* amorphous ternary oxide containing indium and gallium in a mole ratio of 3 to 1, In atom (with a share of the trapped electrons; neighbours O at 2.07, 2.09 and 2.20 Å; nearest metal In at 2.71 Å; 3.1 Å from the defect) at an O vacancy holding one H (charge -1; as H on metal; the missing O was bonded to 3 In and 1 Ga; nearest metals In at 2.0 Å, Ga at 2.1 Å, In at 2.5 Å, In at 3.3 Å and In at 3.6 Å): r²SCAN (remark: a learned potential made the glass; it may ionize in a larger cell; metals trap two of the electrons, and in HSE06 such forms are almost never as stable as charge +1; includes a lasting rearrangement of the glass) gain ΔN$_s$ in sphere-integrated s-state occupation, referenced to the same atom in the defect-free system 0.23
* alpha-Al$_2$O$_3$, substitutional Rh impurity at the Al site (Rh$_{Al}$), net spin moment: 2 μB for charge -2, 1 μB for charge -3: HSE (remark: one charge is never the lowest (negative U); one vibration describes it poorly; from an extrapolated curve; such values missed their lab check) S (q = -3, from the q = -2 geometry) 45
* methylated amorphous SiO$_2$ as a model for SiOCH, with 2.8 Si–CH$_3$ nm⁻² and 1.4 OH nm⁻², reaction [CHO2]* + Ru(tmm)(CO)3 → [CHO2]Ru(tmm)(CO)2* + CO (Ru(tmm)(CO)3 = tricarbonyl(trimethylenemethane)ruthenium) at a full inhibitor layer of HCOOH (bound by HCOOH + OH* → CHO2* + H2O; 1.4 per nm²), 1.45 nm² surface unit cell: HSE06-D3(BJ)//r2SCAN+rVV10 (remark: not checked against measurements; an unconfirmed saddle; one patch of a glass that a learned potential made; the slab may have a lower form) TS energy relative to separated reactants 1.43 eV, ΔE‡ (from the adsorbed state) 1.99 eV
* dissociation of adsorbed Co(NO) into adsorbed Co and adsorbed NO on the mixed Al/Co-terminated CoAl(110) surface: harmonic transition-state theory on r2SCAN+rVV10//rev-vdW-DF2 (remark: the same calculation in rev-vdW-DF2 missed its lab check on barriers; the energy of spin polarization is rev-vdW-DF2's; the saddle has no imaginary mode on a rigid slab; may be too high, as its change with spin is borrowed; an earlier saddle may be higher; the slab's lower magnetic state isn't used) log₁₀ of the forward rate constant k$_f$ (s⁻¹) at 200 °C 9.6, log₁₀ of the forward rate constant k$_f$ (s⁻¹) at 300 °C 10.0, log₁₀ of the forward rate constant k$_f$ (s⁻¹) at 400 °C 10.3
* otherwise clean Ge(001)-2×1, reaction SiH2Cl* → SiHCl* + H* (decomposition of an adsorbed fragment; the group's H moves to a surface Ge atom that is bonded to its site, and its Si atom bonds to a surface Ge atom that is bonded to its site) at neighbouring atoms of two dimers in one row (Ge-SiH2Cl and Ge-Cl), 2.56 nm² cell: transition-state theory on RPBE//r2SCAN+rVV10 (remark: r2SCAN+rVV10 missed its lab check on barriers; a state with two lone dangling bonds may have a lower, spin-polarized form) log10 of the rate constant in s⁻¹ from the start of the path at 300 °C 6.1, log10 of the rate constant in s⁻¹ from the start of the path at 400 °C 7.1, log10 of the rate constant in s⁻¹ from the start of the path at 500 °C 7.8
* amorphous In-Ga-Zn-O (In:Ga:Zn = 5:1:3), Ga atom (bonded to 4 O at 1.84 to 1.85 Å), undefected host, quenched structure no. 1: r²SCAN (remark: such values missed their lab check; a learned potential made the glass) gallium-71 quadrupolar coupling C_Q 17.6 MHz, η (EFG) 0.56
* amorphous In-Ga-Zn-O (In:Ga:Zn = 2:1:1), O atom (bonded to 2 In and 2 Ga; 2.69 Å from the defect) at an O vacancy holding two H (charge 0; as two H on metals; the missing O was bonded to 2 Ga and 1 Zn; nearest metals Ga at 1.9 Å, Zn at 1.9 Å, Ga at 2.2 Å, Ga at 2.8 Å and In at 3.6 Å): r²SCAN (remark: such values missed their lab check; a learned potential made the glass; includes a lasting rearrangement of the glass; the sign means little, as η is near 1) ¹⁷O quadrupole coupling constant (C_Q) 1.45 MHz, η (EFG) 0.95
* amorphous InGaZnO$_4$, O atom (neighbours Ga at 1.90 Å (which has 4 O), In at 2.13 Å (5 O), In at 2.14 Å (5 O); 2.67 Å from the defect) at an O vacancy (charge 0; the missing O was bonded to 1 In, 1 Ga and 1 Zn; nearest metals In at 1.8 Å, Zn at 1.9 Å, Ga at 2.3 Å, In at 2.9 Å and In at 3.5 Å): r2SCAN with half a core hole (remark: such values missed their lab check; a learned potential made the glass) oxygen K-edge absorption threshold shift ΔE relative to the same atom in the absence of the defect 0.20 eV, change in oxygen K-edge X-ray absorption centroid energy from that of the same atom without the defect -0.18 eV
* non-crystalline Si$_3$N$_4$ with 4.3 surface NH$_2$ and 4.3 surface NH per square nanometer, reaction N-H* + Ti(NMe2)4 → N-Ti(NMe2)3* + HNMe2 (Ti(NMe2)4 = tetrakis(dimethylamido)titanium) at a full inhibitor layer of acetic acid (bound by AcOH + NH2* → C2H3O2* + NH3; 4.3 per nm²), 1.16 nm² surface unit cell: rev-vdW-DF2//r2SCAN+rVV10 (remark: not checked against measurements; its edge-sharing tetrahedra may be unusually reactive; one patch of a glass that a learned potential made; the slab has a lower form) TS energy relative to separated reactants 0.81 eV, ΔE‡ (from the adsorbed state) 1.54 eV, change in transition-state energy on inhibition, inhibited minus uninhibited, most favourable site on each surface 1.08 eV, E(adsorbed products) − E(separated reactants) 0.87 eV, E(separated products) − E(separated reactants) 0.60 eV
* bare Ru(0001), reaction TaCl5 → TaCl4* + Cl*, 1.01 nm² cell, gas at 10 Pa: transition-state theory on optB88-vdW//r2SCAN+rVV10 (remark: r2SCAN+rVV10 missed its lab check on sticking probabilities) activation energy of the reaction from the adsorbed state, from the local Arrhenius slope at 250 °C 0.13 eV, log10 of the first-order rate constant for reaction of the adsorbed species, in s⁻¹, at 250 °C 11.3, log10 of the rate constant of the reverse reaction in s⁻¹ at 250 °C 5.1, log10 of the reactive sticking coefficient at 250 °C 0.0
* the gas-phase reaction SiI3OH → SiI2OH + I: r2SCAN-D4//PBE0-D3(BJ) (remark: not checked against measurements) enthalpy of reaction at 298 K 271.5 kJ mol⁻¹
* NiAl [Pm$\bar{3}$m], freestanding NW (wire axis ∥ [100], D = 0.79 nm), modeled as a periodic Al$_6$Ni$_6$ cell of 12 atoms: RPBE on rescaled r2SCAN geometries (remark: this method missed its lab check on elements' work functions) work function 4.27 eV
* clean Si(100)-p(2×2) with buckled dimers, C atom (bonded to H and 2 O, and to Si of the surface) of intact adsorbed HCOOH, at a coverage of 0.85/nm²: HSE06 ΔSCF on r2SCAN+rVV10 geometries (remark: not checked against measurements; at best metastable, as a reacted form is lower) E$_B$(C 1s) − E$_B$(C 1s of gaseous HCOOH, site bonded to H and 2 O) -4.44 eV
* second intermediate in the aqueous cleavage of the Si-O bond of SiF3-OSi(CH3)3 (a cluster model of a silylated oxide or low-k film) by water (helped by H3PO4), 3 further explicit waters, etchant at 1 mol/L, associative path; at this point: adduct: B3LYP-D4/C-PCM internuclear distance of the scissile Si–O bond to the leaving group 1.649 angstrom
* clean W(110), reaction Hf(NMe2)4 → Hf(NMe2)3* + NMe2* (Hf(NMe2)4 = tetrakis(dimethylamido)hafnium) at a full inhibitor layer of ethanol (bound by EtOH → C2H5O* + ½ H2; 6.7 per nm²), cell footprint 1.48 nm², gas pressure set to 10 Pa: transition-state theory on optB88-vdW//r2SCAN+rVV10 (remark: not checked against measurements; a higher saddle may lie on the way; the inhibitors move aside, over an unknown barrier; with estimated vibrations) log10 of the first-order rate constant for reaction of the adsorbed species, in s⁻¹, at 250 °C -30.2
* PH3 adsorbed on fluorinated monoclinic HfO2(001), with 7.6 bridging F per nm², coverage 0.95 per nm², intact: r2SCAN+rVV10 (remark: not checked against measurements; one of several forms of this termination; the surface is metastable, as it has a lower form) adsorption energy, defined as E(adsorbate/surface) − E(surface) − E(free adsorbate) -0.87 eV
* gaseous Ti(C5Me5), name: (pentamethylcyclopentadienyl)titanium: binary-encounter-Bethe (BEB) theory on Hartree-Fock orbitals with an ωB97M-V threshold (remark: not checked against measurements; Hartree-Fock's electronic state may differ from DFT's; a ground state's spin is unsure) total electron ionization cross section at 8 eV 1.85 Å², total electron ionization cross section at 10 eV 3.44 Å², total electron ionization cross section at 12 eV 4.93 Å², total electron ionization cross section at 15 eV 7.20 Å², total electron ionization cross section at 20 eV 12.8 Å², total electron ionization cross section at 30 eV 20.8 Å²
* fluorinated silicate glass (SiOF) containing 7 at.% F (Si$_{36}$F$_8$O$_{68}$ cell), reaction Si-F + HF → Si-F + HF of one molecule with one Si-F bond, single 1.58 Å bond chosen as typical, d(Si–F) = 1.58 Å and d(Si–O) = 1.60, 1.60, 1.61 Å at the attacked Si, leaving F coordinated to 1 Si: r2SCAN+rVV10 (remark: the glass is a bond-switching model) change in zero-point energy on forming the prereaction complex from the gas-phase molecule and the empty glass 0.07 eV, zero-point energy (ZPE) contribution to the transition state energy, referenced to the isolated molecule and the empty glass 0.00 eV
* gaseous SiF3Cl, name: chlorotrifluorosilane: PBE0-D3(BJ)//ωB97X-D3(BJ) (remark: this method's mean absolute error is over its lab check's limit) EA_ad 0.23 eV
* IrH(CO)$_4$ + HCOOH → Ir(HCOO)(CO)$_4$ + H$_2$ (gas-phase protonolysis): ωB97X-D3(BJ) Ir–H bond distance (reacting bond, first reactant) 1.62 angstrom, Mayer bond order (MBO) of the reactive Ir–H bond in the first reactant 0.76, Hirshfeld charge of Ir in the first reactant -0.02 e, second reactant's reacting H–O bond length 0.97 angstrom, MBO of the reacting H–O bond in reactant 2 0.95
* alpha-TiAu, relaxed using the r2SCAN functional: PBEsol + Boltzmann transport with a constant mean free path (remark: the same calculation in r2SCAN missed its lab check; so anisotropic that a polycrystal's value can lie far from the mean) ordinary R$_H$ at 295 K (H ∥ a, low-field limit, negative if electron-like) 0.486 ×10⁻¹⁰ m³/C, ordinary Hall resistivity per unit field ρ$_H$/B at 295 K for weak B along c (negative for electron-like conduction) 0.853 ×10⁻¹⁰ m³/C, orientation-averaged normal Hall coefficient at 295 K (low field, negative for n-type conduction) 0.609 ×10⁻¹⁰ m³/C
* wurtzite AlN [P6$_3$mc], substitutional B impurity at the Al site (B$_{Al}$), net spin moment: 1 μB for charge +1, 0 μB for charge 0: DD-r2SCAN (remark: from an extrapolated curve; such values missed their lab check) Franck–Condon relaxation energy in charge state +1 after a vertical transition from charge state 0 2.08 eV, S (q = +1, from the q = 0 geometry) 39
* amorphous Ga2O3, O atom (bonded to 3 Ga; 2.71 Å from the defect) at interstitial H (charge -1; as a hydroxyl; nearest metals Ga at 2.3 Å, Ga at 2.5 Å, Ga at 2.6 Å, Ga at 2.9 Å and Ga at 3.2 Å): r²SCAN (remark: not checked against measurements; a learned potential made the glass; metals trap two of the electrons, and in HSE06 such forms are almost never as stable as charge +1; includes a lasting rearrangement of the glass; without the cell's charged background, about 0.2 eV higher per unit of positive charge; with the core hole its sign may differ) initial-state ΔBE(O 1s) vs. the O mean in the defect-free film -0.23 eV, initial-state oxygen 1s core-electron binding energy minus that of the same atom without the defect -0.21 eV
* Li$_2$AgIn [F$\bar{4}$3m], relaxed using the r2SCAN functional: PBEsol + Boltzmann transport with a constant mean free path (remark: not checked against measurements) orbital magnetoresistance with the field perpendicular to the current (three-axis average, field × mean free path = 100 T nm) 0.46 %, orbital magnetoresistance with the field perpendicular to the current (three-axis average, field × mean free path = 1000 T nm) 18 %, longitudinal orbital MR (three-axis average, field × mean free path = 100 T nm) 0.31 %, longitudinal orbital MR (three-axis average, field × mean free path = 1000 T nm) 9.6 %